formula	system	theory	remark	result
clean Ti-terminated TiN(111) surface with an adsorbed Al_2 cluster	lowest-energy structure found, unreacted with the surface	RPBE	the same calculation in r2SCAN+rVV10 missed its lab check; the program warned about an electronic state; the slab's magnetism may be an artefact	energy gain per atom on clustering of isolated adatoms (positive if clustering is favorable) 0.17 eV; energy cost of splitting off one atom as an isolated adatom 0.34 eV; E_form per atom (vs. bulk metal) -0.24 eV; energy released per atom on forming the adsorbed cluster from free gas-phase atoms (positive if exothermic) 3.40 eV
a 4-atom Ir cluster on α-cristobalite SiO2(101) with 4.9 single silanols per nm²	lowest form found, unreacted with the surface	HSE06+D3(BJ)//r2SCAN+rVV10	the same calculation in r2SCAN+rVV10 missed its lab check; may include a change of the surface itself; rests on an intact structure that is metastable against reacting with the surface	energy gain per atom on clustering of isolated adatoms (positive if clustering is favorable) 2.31 eV
InP(110)-supported Mo_2 cluster (bare support)	lowest-energy configuration found, surface reaction allowed	HSE06+D3(BJ)//r2SCAN+rVV10	the same calculation in r2SCAN+rVV10 missed its lab check; an atom lies within the surface; it reacts with the surface, and a lower structure may well be missing; the program warned about an electronic state	energy gain per atom on clustering of isolated adatoms (positive if clustering is favorable) 0.34 eV; energy released per atom on forming the adsorbed cluster from free gas-phase atoms (positive if exothermic) 3.86 eV
Al_2 on clean β-Si3N4(0001)	lowest-energy structure found, unreacted with the surface	HSE06+D3(BJ)//r2SCAN+rVV10	the same calculation in r2SCAN+rVV10 missed its lab check; the program warned about an electronic state; the surface is metastable, as it has a lower form	energy gain per atom on clustering of isolated adatoms (positive if clustering is favorable) -0.66 eV; energy cost of splitting off one atom as an isolated adatom -1.33 eV
Ta_2 on unpassivated Ge(100) p(2×2) (buckled-dimer reconstruction)	lowest-energy configuration found, surface reaction allowed	DFT-PBEsol	the same calculation in r2SCAN+rVV10 missed its lab check; may include a change of the surface itself; it reacts with the surface, and a lower structure may well be missing	energy gain per atom on clustering of isolated adatoms (positive if clustering is favorable) 0.33 eV; E_form per atom (vs. bulk metal) 1.29 eV; energy released per atom on forming the adsorbed cluster from free gas-phase atoms (positive if exothermic) 7.64 eV
In6/H-Si(111), with one H on every top Si atom	lowest-energy structure found, unreacted with the surface	HSE06+D3(BJ)//r2SCAN+rVV10	the same calculation in r2SCAN+rVV10 missed its lab check; a larger cell may hold a lower, longer shape; the program warned about an electronic state	energy gain per atom on clustering of isolated adatoms (positive if clustering is favorable) 0.76 eV
tin cluster containing 3 atoms, supported on cobalt(0001)	lowest-energy structure found, unreacted with the surface	r2SCAN+rVV10	this method missed its lab check	energy gain per atom on clustering of isolated adatoms (positive if clustering is favorable) 0.08 eV; energy cost of splitting off one atom as an isolated adatom 0.17 eV; energy released per atom on forming the adsorbed cluster from free gas-phase atoms (positive if exothermic) 4.31 eV
antimony cluster containing 6 atoms, supported on tungsten(110)	lowest-energy structure found, unreacted with the surface	DFT-PBEsol	the same calculation in r2SCAN+rVV10 missed its lab check	energy gain per atom on clustering of isolated adatoms (positive if clustering is favorable) -0.12 eV; energy cost of splitting off one atom as an isolated adatom -0.03 eV; energy released per atom on forming the adsorbed cluster from free gas-phase atoms (positive if exothermic) 4.93 eV; dissociation energy into adsorbed 3-atom and 3-atom clusters 0.08 eV
adsorbed molybdenum cluster of 4 atoms on clean distorted cubic TaN(100)	lowest-energy structure found, unreacted with the surface	RPBE	the same calculation in r2SCAN+rVV10 missed its lab check; rests on an intact structure that is metastable against reacting with the surface; a soft, vacancy-free slab, unlike the real crystal	energy gain per atom on clustering of isolated adatoms (positive if clustering is favorable) 1.36 eV; energy cost of splitting off one atom as an isolated adatom 2.43 eV; E_form per atom (vs. bulk metal) 1.68 eV; energy released per atom on forming the adsorbed cluster from free gas-phase atoms (positive if exothermic) 3.97 eV; dissociation energy into adsorbed 2-atom and 2-atom clusters 2.50 eV
copper cluster containing 6 atoms, supported on titanium(0001)	lowest-energy structure found, unreacted with the surface	r2SCAN+rVV10	this method missed its lab check; the slab's magnetism may be an artefact	energy gain per atom on clustering of isolated adatoms (positive if clustering is favorable) 0.41 eV; E_form per atom (vs. bulk metal) 0.12 eV; energy released per atom on forming the adsorbed cluster from free gas-phase atoms (positive if exothermic) 4.02 eV; dissociation energy into adsorbed 4-atom and 2-atom clusters 0.62 eV; dissociation energy into adsorbed 3-atom and 3-atom clusters 0.75 eV
supported Pt_5 cluster on Ru(0001) with a quarter-monolayer (2×2) adlayer of hcp-site O	lowest-energy structure found, unreacted with the surface	DFT-PBEsol	the same calculation in r2SCAN+rVV10 missed its lab check; a larger cell may hold a lower, longer shape; rests on an intact structure that is metastable against reacting with the surface	energy gain per atom on clustering of isolated adatoms (positive if clustering is favorable) 0.45 eV; energy cost of splitting off one atom as an isolated adatom 0.69 eV; E_form per atom (vs. bulk metal) 0.83 eV; dissociation energy into adsorbed 3-atom and 2-atom clusters 0.77 eV
antimony cluster containing 2 atoms, supported on molybdenum(110)	lowest-energy structure found, unreacted with the surface	r2SCAN+rVV10	this method missed its lab check	energy gain per atom on clustering of isolated adatoms (positive if clustering is favorable) -0.12 eV; energy cost of splitting off one atom as an isolated adatom -0.23 eV; energy released per atom on forming the adsorbed cluster from free gas-phase atoms (positive if exothermic) 4.75 eV
4-atom Al cluster on single-layer hexagonal BN	lowest-energy structure found, unreacted with the surface	DFT-PBEsol	the same calculation in r2SCAN+rVV10 missed its lab check	energy gain per atom on clustering of isolated adatoms (positive if clustering is favorable) 1.48 eV; energy cost of splitting off one atom as an isolated adatom 2.28 eV; E_form per atom (vs. bulk metal) 1.97 eV; energy released per atom on forming the adsorbed cluster from free gas-phase atoms (positive if exothermic) 1.84 eV; dissociation energy into adsorbed 2-atom and 2-atom clusters 2.85 eV
ZrN(100)-supported Ag_5 cluster (bare support)	lowest-energy structure found, unreacted with the surface	RPBE	the same calculation in r2SCAN+rVV10 missed its lab check; a larger cell may hold a lower, longer shape	energy gain per atom on clustering of isolated adatoms (positive if clustering is favorable) 0.13 eV; energy cost of splitting off one atom as an isolated adatom 0.19 eV; E_form per atom (vs. bulk metal) 0.42 eV; energy released per atom on forming the adsorbed cluster from free gas-phase atoms (positive if exothermic) 1.60 eV; dissociation energy into adsorbed 3-atom and 2-atom clusters 0.67 eV
a 6-atom Au cluster on bare GaAs(110)	lowest form found, unreacted with the surface	rev-vdW-DF2	the same calculation in r2SCAN+rVV10 missed its lab check; the flat form isn't level	energy gain per atom on clustering of isolated adatoms (positive if clustering is favorable) 0.57 eV; E_form per atom (vs. bulk metal) 0.56 eV; energy released per atom on forming the adsorbed cluster from free gas-phase atoms (positive if exothermic) 2.81 eV; dissociation energy into adsorbed 4-atom and 2-atom clusters 0.52 eV; dissociation energy into adsorbed 3-atom and 3-atom clusters 0.31 eV
adsorbed W2 cluster on the basal plane of monolayer 1T-SnS2	lowest-energy configuration found, surface reaction allowed	DFT-PBEsol	the same calculation in r2SCAN+rVV10 missed its lab check; it reacts with the surface, and a lower structure may well be missing	energy gain per atom on clustering of isolated adatoms (positive if clustering is favorable) 0.53 eV; E_form per atom (vs. bulk metal) 1.04 eV; energy released per atom on forming the adsorbed cluster from free gas-phase atoms (positive if exothermic) 8.10 eV
2-atom Ti cluster on the bare (001) surface of tetragonal, β-Mo2N-type W2N	lowest-energy structure found, unreacted with the surface	RPBE	the same calculation in r2SCAN+rVV10 missed its lab check; rests on an intact structure that is metastable against reacting with the surface; the surface is metastable, as it has a lower form	energy gain per atom on clustering of isolated adatoms (positive if clustering is favorable) 0.11 eV; energy cost of splitting off one atom as an isolated adatom 0.21 eV; E_form per atom (vs. bulk metal) 0.34 eV; energy released per atom on forming the adsorbed cluster from free gas-phase atoms (positive if exothermic) 4.47 eV
clean W-terminated WC(0001) surface with an adsorbed Rh_5 cluster	lowest-energy structure found, unreacted with the surface	DFT-PBEsol	the same calculation in r2SCAN+rVV10 missed its lab check; a larger cell may hold a lower, longer shape	energy gain per atom on clustering of isolated adatoms (positive if clustering is favorable) 0.25 eV; energy cost of splitting off one atom as an isolated adatom 0.30 eV; E_form per atom (vs. bulk metal) -0.30 eV; energy released per atom on forming the adsorbed cluster from free gas-phase atoms (positive if exothermic) 6.98 eV; dissociation energy into adsorbed 3-atom and 2-atom clusters 0.55 eV
3-atom gold nucleus on the graphene surface	lowest-energy structure found, unreacted with the surface	DFT-PBEsol	the same calculation in r2SCAN+rVV10 missed its lab check	energy gain per atom on clustering of isolated adatoms (positive if clustering is favorable) 1.33 eV; energy cost of splitting off one atom as an isolated adatom 1.31 eV; E_form per atom (vs. bulk metal) 2.00 eV; energy released per atom on forming the adsorbed cluster from free gas-phase atoms (positive if exothermic) 1.74 eV
6-atom Cu cluster on bare Si0.5Ge0.5(100), with buckled dimers (p(2×2))	lowest-energy structure found, unreacted with the surface	HSE06+D3(BJ)//r2SCAN+rVV10	the same calculation in r2SCAN+rVV10 missed its lab check; the program warned about an electronic state	energy gain per atom on clustering of isolated adatoms (positive if clustering is favorable) 0.48 eV; energy released per atom on forming the adsorbed cluster from free gas-phase atoms (positive if exothermic) 3.03 eV; dissociation energy into adsorbed 4-atom and 2-atom clusters 0.19 eV
W ad-cluster of 3 atoms on a freestanding MoS2 sheet one layer thick, lacking one in 16 of its top S atoms	lowest-energy structure found, unreacted with the surface	r2SCAN+rVV10	this method missed its lab check; each separated part has a vacancy of its own; rests on an intact structure that is metastable against reacting with the surface; the flat form isn't level	energy gain per atom on clustering of isolated adatoms (positive if clustering is favorable) 0.36 eV; energy cost of splitting off one atom as an isolated adatom 0.68 eV
a 2-atom Pd cluster on bare AlN(10-10)	lowest form found, unreacted with the surface	rev-vdW-DF2	the same calculation in r2SCAN+rVV10 missed its lab check	energy gain per atom on clustering of isolated adatoms (positive if clustering is favorable) 0.17 eV; energy cost of splitting off one atom as an isolated adatom 0.34 eV; E_form per atom (vs. bulk metal) 1.02 eV; energy released per atom on forming the adsorbed cluster from free gas-phase atoms (positive if exothermic) 3.00 eV
a 3-atom Cu cluster on 4H-SiC(0001), with one H on each top Si atom	lowest form found, unreacted with the surface	rev-vdW-DF2	the same calculation in r2SCAN+rVV10 missed its lab check; rests on an intact structure that is metastable against reacting with the surface	energy gain per atom on clustering of isolated adatoms (positive if clustering is favorable) 1.12 eV; energy cost of splitting off one atom as an isolated adatom 1.39 eV; E_form per atom (vs. bulk metal) 1.98 eV; energy released per atom on forming the adsorbed cluster from free gas-phase atoms (positive if exothermic) 1.62 eV
aluminum cluster containing 5 atoms, supported on silver(111)	lowest-energy structure found, unreacted with the surface	DFT-PBEsol	the same calculation in r2SCAN+rVV10 missed its lab check	energy gain per atom on clustering of isolated adatoms (positive if clustering is favorable) 0.60 eV; energy cost of splitting off one atom as an isolated adatom 1.00 eV; E_form per atom (vs. bulk metal) 0.31 eV; energy released per atom on forming the adsorbed cluster from free gas-phase atoms (positive if exothermic) 3.50 eV; dissociation energy into adsorbed 3-atom and 2-atom clusters 1.30 eV